Q: What does hybrid DFT (HSE06) give for BaGaLaO₆Re in P4̄3m, No. 215?
A: The theoretical VBM–CBM gap is 2.25 eV.

Task: estimate the hybrid DFT (HSE06) result for Tl2SnGeTe4 in I-42m.
Answer: theoretical VBM–CBM gap 0.00 eV

Q: What does DFT (r2SCAN) give for NO₄Ta₃ in C2/m, No. 12?
A: The theoretical VBM–CBM gap is 0.06 eV.

Task: estimate the hybrid DFT (HSE06) result for Nd₂PbSe₈Si₂ in Cc, No. 9 (remark: 4f levels left out).
Answer: theoretical VBM–CBM gap 2.43 eV

Task: estimate the hybrid DFT (HSE06) result for MgO₃Si in C2/m, No. 12.
Answer: theoretical VBM–CBM gap 6.27 eV
As measured, MgO3Si (enstatite, Pbca) has a band gap of 8.8 eV (300 K, normal-incidence specular reflectance).

Task: estimate the hybrid DFT (HSE06) result for CeCoB4 in Pbam.
Answer: theoretical VBM–CBM gap 0.00 eV

Q: What does DFT (r2SCAN) give for AlIrMn₂PtSi in P2₁/m, No. 11?
A: The theoretical VBM–CBM gap is 0.00 eV.

Q: What does hybrid DFT (HSE06) give for CuMnRhO4 in Imma?
A: The theoretical VBM–CBM gap is 0.72 eV.